Relaxed structures from a DFT study of these cases:
- B on Si's site with added H near the interface of SiO2 on Si(001) (model 2)
- B on Si's site near the interface of SiO2 on Si(001) (model 2)

They can include metastable forms and reference structures, such as a clean host or a free molecule. Learned potentials proposed many of the starting structures, and made any amorphous part.

A periodic cell (BH6O84Si166, charge -1), relaxed in r2SCAN:
257
Lattice="12.1738 0 0 0 12.1738 0 0.0833 -0.0539 29.9199" pbc="T T T"
H 12.091 8.203 0.057
Si 9.04 6.979 0.218
Si 7 10.771 0.549
Si 4.071 5.272 0.67
O 7.823 7.963 0.67
Si 0.912 0.431 0.809
O 8.573 5.603 0.93
H 3.503 1.258 1.119
Si 10.023 3.033 1.086
O 3.821 6.823 1.06
Si 11.136 7.784 1.099
O 2.02 11.448 1.147
Si 4.888 1.785 1.225
Si 12.158 4.124 1.229
Si 10.883 11.669 1.256
O 2.954 9.129 1.889
Si 7.286 8.87 1.951
Si 6.12 0.08 2.222
Si 8.703 4.619 2.237
Si 1.103 2.361 2.294
Si 4.709 3.787 2.372
Si 3.506 7.678 2.419
Si 9.891 1.177 2.478
Si 12.023 6.098 2.471
Si 10.965 9.686 2.471
Si 2.484 10.594 2.464
Si 6.708 4.306 3.541
Si 5.554 8.031 3.51
Si 7.902 0.695 3.642
Si 9.002 9.223 3.629
Si 4.323 11.528 3.623
Si 2.925 3.037 3.68
Si 1.763 6.71 3.712
Si 10.239 5.493 3.828
Si 0.604 10.26 3.836
Si 11.615 1.844 3.874
Si 6.097 6.161 4.903
Si 3.646 1.199 4.98
Si 7.277 2.512 4.998
Si 4.908 9.746 5.023
Si 8.462 11.03 5.027
Si 2.36 4.872 5.055
Si 9.608 7.387 5.055
Si 0.014 12.144 5.139
Si 10.941 3.69 5.161
Si 1.188 8.468 5.175
Si 4.257 5.518 6.314
Si 1.862 0.604 6.425
Si 5.453 1.866 6.358
Si 9.081 3.075 6.433
Si 7.822 6.743 6.413
Si 11.469 7.933 6.446
Si 3.069 9.135 6.409
Si 6.673 10.397 6.413
Si 10.3 11.584 6.419
Si 0.585 4.311 6.492
Si 6.056 0.046 7.749
Si 4.847 3.699 7.723
Si 3.644 7.314 7.749
Si 9.699 1.239 7.779
Si 1.22 2.442 7.779
Si 8.469 4.915 7.774
Si 12.113 6.134 7.825
Si 7.251 8.572 7.78
Si 10.909 9.777 7.799
Si 2.453 10.963 7.783
Si 7.872 0.632 9.125
Si 11.553 1.825 9.127
Si 3.033 3.088 9.127
Si 6.651 4.293 9.131
Si 1.802 6.764 9.133
Si 5.426 7.965 9.133
Si 9.08 9.165 9.142
Si 0.596 10.388 9.133
Si 4.254 11.614 9.141
Si 10.288 5.511 9.161
Si 12.178 0.022 10.533
Si 3.629 1.254 10.507
Si 7.224 2.434 10.486
Si 10.917 3.651 10.465
Si 2.41 4.927 10.471
Si 6.059 6.15 10.47
Si 9.709 7.365 10.511
Si 1.198 8.589 10.522
Si 4.829 9.792 10.509
Si 8.491 10.997 10.501
Si 9.08 2.998 11.79
Si 0.566 4.307 11.801
Si 4.247 5.542 11.827
Si 7.868 6.785 11.838
Si 1.833 0.655 11.916
Si 5.411 1.867 11.912
Si 11.533 7.984 11.883
Si 3.007 9.228 11.901
Si 6.656 10.422 11.851
Si 10.341 11.547 11.871
Si 8.437 4.86 13.043
Si 9.704 1.189 13.193
Si 1.257 2.55 13.192
Si 4.795 3.733 13.238
Si 12.135 6.126 13.168
Si 3.629 7.365 13.176
Si 7.318 8.651 13.22
Si 5.982 0.008 13.271
Si 10.956 9.775 13.339
Si 2.403 11.012 13.361
Si 11.577 1.883 14.442
Si 10.206 5.454 14.39
Si 7.861 0.551 14.549
Si 6.702 4.309 14.504
Si 1.841 6.63 14.501
Si 5.484 8.016 14.507
Si 2.946 3.375 14.66
Si 9.107 9.187 14.71
Si 0.586 10.393 14.779
Si 4.211 11.618 14.783
B 2.417 5.086 15.692
Si 7.419 2.466 15.796
Si 10.994 3.717 15.761
Si 6.274 6.23 15.794
Si 9.362 7.106 15.835
Si 12.148 0.222 15.992
Si 3.618 1.472 15.957
Si 1.123 8.375 15.974
Si 4.803 9.626 16.117
Si 8.467 11.033 16.122
O 7.817 6.675 16.41
Si 0.628 4.923 16.723
Si 3.957 5.976 16.84
Si 11.57 7.029 16.985
Si 9.37 2.641 17.139
Si 10.097 0.303 17.196
Si 5.586 2.074 17.161
Si 3.165 8.219 17.279
Si 1.763 1.042 17.355
Si 6.707 10.07 17.521
O 5.513 3.513 17.927
O 0.748 4.245 18.234
H 2.151 12.082 18.233
O 5.935 0.98 18.315
O 9.045 3.339 18.614
Si 4.36 4.469 18.56
O 11.409 7.361 18.601
O 10.686 9.919 18.69
Si 1.62 2.989 18.765
O 3.023 8.485 18.91
O 3.154 3.457 18.962
Si 5.944 11.702 19.012
Si 10.656 11.465 19.203
O 8.941 8.039 19.27
Si 7.375 8.524 19.293
Si 10.505 8.457 19.358
O 6.391 7.223 19.46
O 4.457 11.416 19.611
O 12.121 11.841 19.822
O 4.968 5.043 19.948
Si 9.086 3.097 20.212
O 1.059 2.722 20.257
O 6.934 11.754 20.297
O 9.576 11.608 20.418
Si 3.013 8.303 20.516
H 7.202 9.291 20.547
O 8.279 1.762 20.598
O 10.623 2.865 20.635
Si 5.511 6.418 20.572
O 2.321 0.045 20.938
O 11.103 8.578 20.853
Si 8.254 0.195 20.973
O 8.422 4.327 21.043
O 4.223 7.32 21.001
O 1.554 7.8 21.02
Si 3.644 11.277 20.996
O 3.241 9.736 21.216
Si 0.731 12.082 21.222
Si 12.052 2.657 21.336
Si 0.082 7.816 21.695
O 6.459 5.953 21.82
O 11.751 6.279 21.785
O 0.061 1.179 21.981
O 0.584 10.82 22.196
O 4.588 11.693 22.239
Si 7.414 4.713 22.263
H 8.188 0.014 22.425
O 12.188 3.749 22.502
O 6.575 3.381 22.686
Si 11.987 5.259 23.002
O 0.068 8.532 23.168
Si 12.188 10.117 23.515
O 8.236 5.156 23.598
O 1.149 5.77 23.736
Si 4.596 0.004 23.77
O 4.963 1.572 23.765
O 10.69 10.688 23.775
Si 6.128 2.635 24.055
O 10.791 5.384 24.07
O 3.128 11.906 24.401
Si 9.424 4.786 24.638
O 9.607 3.174 24.748
O 5.694 11.41 24.663
O 7.369 1.858 24.769
O 0.956 10.449 24.804
O 8.193 10.647 24.785
O 5.587 6.372 24.933
O 3.241 5.177 25.009
O 6.311 8.889 24.971
Si 9.724 11.082 25.011
O 5.53 3.753 25.052
O 9.687 0.527 25.208
Si 1.662 5.394 25.202
Si 8.859 1.908 25.418
Si 6.718 10.4 25.369
Si 4.758 5.091 25.474
Si 2.356 10.958 25.451
O 0.97 3.981 25.635
Si 6.022 7.604 25.884
O 3.287 9.699 25.867
O 9.169 5.443 26.099
O 1.308 6.622 26.206
O 10.296 10.176 26.221
O 2.888 2.436 26.609
O 7.343 7.231 26.737
O 0.422 1.558 26.822
Si 1.354 2.909 26.794
O 2.096 11.737 26.842
O 4.827 7.909 26.93
O 8.749 2.215 27.001
O 6.669 10.545 27.001
O 4.746 5.163 27.091
H 3.605 2.674 27.206
Si 8.254 6.023 27.297
Si 3.706 9.007 27.279
O 11.999 8.502 27.489
Si 1.08 7.438 27.59
Si 11.105 9.872 27.574
Si 0.877 0.226 27.661
O 7.299 4.807 27.805
O 2.403 8.316 27.941
O 11.978 11.209 27.861
O 5.4 2.93 28.088
O 1.099 3.691 28.17
Si 5.753 4.519 28.161
O 5.473 0.306 28.266
O 4.394 10.069 28.304
Si 5.811 10.88 28.365
O 9.264 0.16 28.492
Si 8.853 1.728 28.524
O 9.131 6.616 28.529
O 0.891 6.288 28.732
O 9.976 9.791 28.761
Si 5.835 1.684 29.046
O 1.267 0.737 29.152
O 7.432 1.828 29.282
Si 1.275 4.8 29.311
O 9.844 2.667 29.39
O 5.45 5.157 29.605
Si 9.368 11.104 29.584
O 2.85 4.737 29.75

A periodic cell (BH6O84Si166, net moment 1 μB), relaxed in r2SCAN:
257
Lattice="12.1738 0 0 0 12.1738 0 0.0833 -0.0539 29.9199" pbc="T T T"
H 12.086 8.185 0.069
Si 9.032 6.949 0.213
Si 7.002 10.749 0.542
Si 4.067 5.243 0.668
O 7.817 7.936 0.664
Si 0.898 0.415 0.826
O 8.563 5.579 0.939
H 3.489 1.231 1.125
Si 10.022 3.014 1.1
O 3.808 6.791 1.064
Si 11.124 7.759 1.099
O 2.005 11.425 1.15
Si 4.875 1.757 1.224
Si 12.159 4.099 1.229
Si 10.875 11.649 1.269
Si 7.278 8.844 1.941
O 2.937 9.099 1.893
Si 6.111 0.051 2.217
Si 8.694 4.595 2.243
Si 1.093 2.337 2.31
Si 4.7 3.758 2.373
Si 3.493 7.648 2.418
Si 9.878 1.153 2.489
Si 12.011 6.071 2.472
Si 10.95 9.658 2.473
Si 2.47 10.565 2.461
Si 6.697 4.275 3.545
Si 5.544 8 3.507
Si 7.887 0.665 3.645
Si 8.986 9.193 3.63
Si 4.314 11.497 3.619
Si 2.918 3.009 3.686
Si 1.749 6.679 3.715
Si 10.23 5.465 3.833
Si 0.589 10.229 3.837
Si 11.602 1.818 3.885
Si 6.085 6.131 4.904
Si 3.635 1.164 4.981
Si 7.263 2.479 5.003
Si 4.893 9.712 5.02
Si 8.445 10.997 5.029
Si 2.349 4.841 5.057
Si 9.594 7.358 5.056
Si 12.173 12.11 5.141
Si 10.927 3.66 5.169
Si 1.175 8.435 5.175
Si 4.244 5.486 6.315
Si 1.848 0.571 6.423
Si 5.439 1.83 6.361
Si 9.065 3.041 6.439
Si 7.808 6.713 6.418
Si 11.452 7.903 6.448
Si 3.052 9.102 6.409
Si 6.655 10.361 6.414
Si 10.283 11.55 6.42
Si 0.573 4.279 6.495
Si 4.831 3.663 7.722
Si 3.63 7.28 7.749
Si 6.038 0.005 7.752
Si 9.687 1.203 7.783
Si 1.207 2.405 7.779
Si 8.454 4.882 7.775
Si 12.1 6.101 7.824
Si 7.237 8.541 7.787
Si 10.891 9.743 7.803
Si 2.43 10.925 7.783
Si 7.857 0.588 9.122
Si 11.542 1.792 9.131
Si 3.017 3.05 9.127
Si 6.632 4.256 9.129
Si 1.784 6.734 9.13
Si 5.406 7.934 9.138
Si 0.573 10.362 9.139
Si 4.228 11.578 9.138
Si 10.272 5.476 9.161
Si 9.064 9.136 9.156
Si 12.161 -0.009 10.549
Si 3.608 1.211 10.509
Si 7.21 2.391 10.471
Si 10.908 3.618 10.466
Si 2.393 4.892 10.463
Si 6.044 6.113 10.467
Si 9.698 7.324 10.513
Si 1.174 8.553 10.518
Si 4.805 9.757 10.514
Si 8.485 10.967 10.52
Si 9.06 2.95 11.777
Si 0.552 4.283 11.804
Si 4.219 5.509 11.823
Si 7.849 6.742 11.838
Si 6.63 10.397 11.846
Si 1.819 0.615 11.931
Si 5.401 1.816 11.896
Si 11.515 7.952 11.886
Si 2.969 9.203 11.899
Si 10.33 11.532 11.904
Si 8.42 4.801 13.027
Si 9.69 1.184 13.229
Si 1.252 2.525 13.191
Si 4.795 3.685 13.2
Si 12.105 6.09 13.179
Si 3.592 7.329 13.168
Si 7.286 8.614 13.195
Si 5.983 -0.02 13.282
Si 10.936 9.733 13.346
Si 2.389 10.965 13.384
Si 10.176 5.399 14.38
Si 11.577 1.894 14.466
Si 6.669 4.256 14.487
Si 1.802 6.602 14.527
Si 5.429 7.999 14.476
Si 7.839 0.556 14.593
Si 2.958 3.326 14.643
Si 9.057 9.189 14.682
Si 0.564 10.351 14.801
Si 4.223 11.565 14.789
B 2.491 5.051 15.662
Si 6.191 6.181 15.728
Si 9.191 7.057 15.714
Si 11.031 3.741 15.819
Si 3.63 1.419 15.933
Si 7.403 2.479 15.854
Si 12.153 0.205 15.984
Si 1.207 8.36 16.027
Si 4.871 9.592 16.142
Si 8.479 11.022 16.134
O 7.701 6.648 16.34
Si 0.744 4.818 16.822
Si 3.979 5.95 16.826
O 10.302 7.085 16.904
Si 10.117 0.295 17.199
Si 5.554 2.012 17.198
Si 9.394 2.64 17.167
Si 1.75 1.093 17.31
Si 11.895 6.992 17.299
Si 3.24 8.212 17.288
Si 6.803 9.967 17.542
O 5.329 3.359 18.079
O 5.978 0.847 18.245
H 2.121 0.057 18.305
Si 1.428 3.233 18.414
O 9.153 3.355 18.644
Si 4.263 4.466 18.6
O 10.636 9.932 18.698
O 11.725 7.469 18.859
O 3.035 8.456 18.911
O 2.888 3.687 19.002
Si 5.993 11.593 18.996
Si 10.664 11.48 19.222
O 9.08 7.953 19.399
Si 7.508 8.435 19.356
O 6.483 7.163 19.51
Si 10.612 8.498 19.455
O 4.502 11.312 19.574
O 0.421 3.151 19.686
O 12.139 11.81 19.832
O 4.906 5.076 19.95
Si 8.955 3.091 20.23
O 6.951 11.652 20.302
O 8.066 1.768 20.433
O 9.59 11.72 20.422
Si 3.024 8.312 20.526
Si 5.514 6.418 20.595
H 7.307 9.245 20.574
O 2.398 0.068 20.804
Si 8.214 0.238 20.941
O 10.362 2.776 20.943
O 11.19 8.81 20.935
O 8.263 4.351 20.976
O 4.265 7.373 21.001
Si 3.68 11.265 20.96
Si 11.953 2.85 21.129
O 1.585 7.791 21.053
Si 0.821 0.023 21.156
O 3.205 9.753 21.215
O 0.344 1.458 21.703
Si 0.133 7.966 21.756
O 6.381 5.94 21.886
O 11.659 6.494 21.879
O 0.105 3.966 22.229
O 4.592 11.693 22.219
Si 7.364 4.712 22.284
O 0.643 11.115 22.317
H 8.175 0.15 22.402
O 6.572 3.363 22.726
Si 11.987 5.358 22.962
O 0.226 8.72 23.195
O 8.256 5.155 23.568
Si 0.066 10.29 23.561
O 1.139 5.827 23.736
Si 4.608 -0.01 23.758
O 4.957 1.558 23.758
O 10.703 10.758 23.786
Si 6.11 2.619 24.088
O 10.811 5.3 24.051
O 3.153 11.909 24.418
Si 9.423 4.764 24.625
O 5.714 11.388 24.629
O 7.336 1.836 24.818
O 9.57 3.153 24.756
O 8.206 10.623 24.777
O 5.6 6.344 24.95
O 0.938 10.588 24.901
O 3.231 5.198 25.001
O 6.316 8.869 24.958
Si 9.724 11.085 25.029
O 5.499 3.734 25.076
Si 1.65 5.404 25.192
O 9.661 0.523 25.261
Si 6.727 10.38 25.352
Si 8.829 1.901 25.453
Si 4.739 5.082 25.488
Si 2.382 11.009 25.508
O 0.962 3.979 25.599
Si 6.026 7.591 25.883
O 3.273 9.713 25.892
O 9.166 5.442 26.077
O 1.296 6.607 26.225
O 10.307 10.166 26.224
O 2.897 2.486 26.574
O 7.348 7.234 26.743
O 0.437 1.558 26.818
Si 1.354 2.92 26.768
O 4.823 7.901 26.917
O 2.168 11.788 26.908
O 8.731 2.226 27.032
O 6.667 10.533 26.985
O 4.72 5.152 27.107
H 3.597 2.651 27.215
Si 8.252 6.012 27.284
Si 3.708 8.997 27.287
O 12.01 8.497 27.503
Si 1.085 7.428 27.605
Si 11.125 9.872 27.572
Si 0.895 0.239 27.677
O 7.286 4.801 27.786
O 12.009 11.205 27.85
O 2.413 8.298 27.955
O 5.405 2.914 28.092
O 1.087 3.704 28.143
Si 5.746 4.506 28.158
O 5.485 0.29 28.265
O 4.407 10.048 28.317
Si 5.819 10.864 28.355
O 9.263 0.153 28.502
Si 8.845 1.719 28.544
O 9.13 6.583 28.527
O 0.897 6.285 28.757
O 9.998 9.79 28.763
Si 5.836 1.668 29.049
O 1.24 0.757 29.179
O 7.429 1.81 29.314
Si 1.274 4.785 29.305
O 9.843 2.652 29.409
O 5.451 5.132 29.612
Si 9.373 11.091 29.584
O 2.847 4.7 29.753

A periodic cell (BH6O84Si166, charge -1), relaxed in HSE06:
257
Lattice="12.1738 0 0 0 12.1738 0 0.0833 -0.0539 29.9199" pbc="T T T"
H 12.059 8.171 0.077
Si 9.016 6.945 0.236
Si 7.011 10.75 0.56
Si 4.071 5.253 0.69
O 7.803 7.928 0.693
Si 0.903 0.416 0.847
O 8.563 5.573 0.958
Si 10.018 3.018 1.123
O 3.841 6.8 1.092
Si 11.109 7.756 1.121
H 3.494 1.233 1.168
O 2.013 11.436 1.174
Si 4.883 1.757 1.252
Si 12.151 4.106 1.252
Si 10.884 11.649 1.296
O 2.947 9.106 1.908
Si 7.279 8.848 1.966
Si 6.122 0.052 2.235
Si 1.095 2.346 2.319
Si 8.699 4.6 2.269
Si 4.71 3.763 2.388
Si 3.503 7.66 2.439
Si 9.886 1.157 2.506
Si 12.009 6.078 2.493
Si 10.955 9.658 2.494
Si 2.479 10.569 2.479
Si 5.548 8.015 3.529
Si 6.703 4.282 3.563
Si 8.991 9.2 3.645
Si 4.322 11.502 3.632
Si 7.895 0.671 3.659
Si 2.923 3.016 3.693
Si 1.754 6.689 3.724
Si 0.598 10.232 3.849
Si 11.61 1.827 3.895
Si 10.233 5.474 3.852
Si 6.091 6.14 4.916
Si 3.642 1.172 4.985
Si 7.269 2.486 5.013
Si 4.901 9.724 5.038
Si 8.452 11.007 5.039
Si 2.352 4.848 5.063
Si 9.597 7.368 5.07
Si 12.179 12.118 5.146
Si 10.933 3.668 5.178
Si 1.18 8.442 5.187
Si 4.248 5.492 6.32
Si 1.855 0.578 6.425
Si 5.444 1.838 6.365
Si 9.074 3.047 6.444
Si 7.814 6.72 6.426
Si 3.06 9.109 6.416
Si 6.665 10.371 6.422
Si 10.292 11.557 6.423
Si 0.579 4.286 6.5
Si 11.459 7.91 6.454
Si 4.835 3.67 7.725
Si 6.045 0.017 7.751
Si 9.694 1.21 7.783
Si 1.211 2.411 7.778
Si 8.459 4.887 7.777
Si 12.103 6.108 7.827
Si 3.636 7.287 7.751
Si 7.245 8.55 7.79
Si 10.897 9.753 7.803
Si 2.435 10.936 7.782
Si 7.866 0.596 9.119
Si 11.549 1.795 9.129
Si 3.021 3.055 9.127
Si 6.64 4.26 9.127
Si 1.792 6.738 9.128
Si 5.418 7.939 9.133
Si 0.578 10.366 9.134
Si 4.237 11.585 9.13
Si 10.279 5.48 9.16
Si 9.074 9.14 9.151
Si 12.165 -0.005 10.542
Si 3.611 1.214 10.501
Si 7.212 2.393 10.468
Si 10.909 3.62 10.46
Si 2.397 4.898 10.46
Si 6.05 6.117 10.46
Si 9.703 7.331 10.507
Si 1.179 8.562 10.509
Si 4.812 9.77 10.497
Si 8.492 10.975 10.509
Si 9.067 2.949 11.767
Si 0.555 4.284 11.794
Si 4.234 5.512 11.808
Si 7.862 6.742 11.826
Si 6.639 10.402 11.829
Si 1.822 0.615 11.923
Si 5.402 1.818 11.887
Si 11.525 7.948 11.877
Si 2.985 9.203 11.877
Si 10.334 11.532 11.897
Si 8.424 4.797 13.016
Si 3.586 7.337 13.139
Si 9.689 1.184 13.219
Si 1.25 2.525 13.175
Si 4.787 3.685 13.188
Si 12.111 6.091 13.171
Si 7.283 8.62 13.172
Si 5.98 -0.022 13.269
Si 10.941 9.732 13.333
Si 2.394 10.961 13.364
Si 11.579 1.892 14.45
Si 10.186 5.383 14.368
Si 5.438 7.985 14.443
Si 6.677 4.249 14.459
Si 1.832 6.58 14.495
Si 7.836 0.552 14.578
Si 2.959 3.332 14.617
Si 9.054 9.176 14.656
Si 0.574 10.338 14.785
Si 4.219 11.557 14.776
B 2.454 5.04 15.645
Si 6.175 6.171 15.697
Si 9.183 7.042 15.689
Si 7.392 2.473 15.839
Si 11.029 3.725 15.817
Si 3.616 1.425 15.907
Si 12.161 0.202 15.959
Si 1.212 8.332 15.995
Si 4.866 9.572 16.109
Si 8.475 11.009 16.104
O 7.693 6.637 16.308
Si 0.748 4.808 16.812
Si 3.977 5.927 16.796
O 10.299 7.083 16.873
Si 9.388 2.62 17.145
Si 10.118 0.28 17.159
Si 5.536 2.011 17.172
Si 1.741 1.113 17.295
Si 11.891 6.973 17.266
Si 3.239 8.184 17.257
Si 6.789 9.965 17.512
O 5.309 3.349 18.063
O 5.961 0.843 18.218
H 2.104 0.071 18.286
Si 1.424 3.257 18.411
O 9.145 3.304 18.641
Si 4.258 4.469 18.58
O 10.664 9.93 18.686
O 11.717 7.458 18.827
O 3.039 8.432 18.886
O 2.885 3.7 19.004
Si 5.985 11.596 18.967
Si 10.668 11.481 19.187
Si 7.506 8.449 19.328
O 9.078 7.971 19.369
Si 10.615 8.49 19.424
O 6.488 7.176 19.511
O 4.503 11.322 19.572
O 0.441 3.163 19.704
O 12.13 11.831 19.82
O 4.922 5.072 19.927
Si 8.962 3.075 20.228
O 6.952 11.655 20.266
O 9.588 11.712 20.383
O 8.081 1.759 20.484
Si 3.028 8.296 20.495
H 7.315 9.262 20.546
Si 5.519 6.412 20.575
O 2.39 0.049 20.805
Si 8.218 0.212 20.922
O 10.374 2.792 20.941
O 11.186 8.778 20.911
Si 3.676 11.252 20.947
O 8.268 4.338 20.97
O 4.263 7.357 20.985
O 1.588 7.787 21.037
Si 0.812 0.029 21.142
Si 11.963 2.858 21.131
O 3.213 9.736 21.185
O 0.351 1.463 21.701
Si 0.137 7.958 21.735
O 6.385 5.933 21.869
O 11.673 6.485 21.887
O 4.574 11.67 22.22
O 0.103 3.958 22.252
Si 7.367 4.707 22.268
O 0.611 11.126 22.305
H 8.18 0.07 22.38
O 6.571 3.366 22.723
Si 11.983 5.352 22.973
O 0.224 8.725 23.168
Si 12.238 10.289 23.547
O 8.254 5.145 23.559
O 4.976 1.54 23.741
Si 4.616 -0.024 23.751
O 1.126 5.819 23.762
O 10.704 10.748 23.805
Si 6.105 2.621 24.078
O 10.8 5.304 24.056
O 3.172 11.909 24.436
Si 9.412 4.771 24.629
O 5.727 11.374 24.615
O 7.331 1.863 24.831
O 9.566 3.165 24.784
O 8.21 10.607 24.802
O 0.953 10.583 24.874
O 5.462 3.73 25.049
O 3.216 5.215 25.026
O 5.59 6.342 24.958
O 6.316 8.862 24.978
Si 9.724 11.086 25.04
Si 1.637 5.412 25.218
O 9.643 0.525 25.25
Si 6.726 10.374 25.363
Si 8.824 1.906 25.464
Si 4.728 5.08 25.488
Si 2.379 11.013 25.507
O 0.958 3.99 25.64
Si 6.013 7.585 25.895
O 3.263 9.721 25.914
O 9.143 5.457 26.077
O 1.278 6.618 26.24
O 10.311 10.184 26.243
O 2.885 2.478 26.598
Si 1.351 2.927 26.803
O 7.324 7.225 26.766
O 0.429 1.572 26.856
O 4.803 7.897 26.917
O 2.145 11.797 26.898
O 8.737 2.207 27.046
O 6.65 10.542 26.991
O 4.726 5.135 27.104
H 3.592 2.649 27.225
Si 8.238 6.009 27.299
Si 3.701 8.998 27.3
O 12.007 8.51 27.522
Si 1.075 7.436 27.621
Si 11.122 9.884 27.592
Si 0.891 0.244 27.696
O 7.278 4.792 27.794
O 12.008 11.212 27.868
O 2.406 8.3 27.965
O 5.393 2.906 28.113
O 1.106 3.711 28.177
Si 5.739 4.495 28.167
O 5.468 0.282 28.293
O 4.413 10.033 28.332
Si 5.818 10.861 28.373
O 9.273 0.163 28.54
O 9.106 6.579 28.547
Si 8.842 1.721 28.565
O 0.888 6.292 28.768
O 9.998 9.804 28.78
Si 5.824 1.66 29.069
O 1.246 0.745 29.197
O 7.417 1.801 29.314
Si 1.267 4.8 29.335
O 9.82 2.667 29.433
O 5.435 5.13 29.61
Si 9.38 11.098 29.615
O 2.832 4.733 29.799
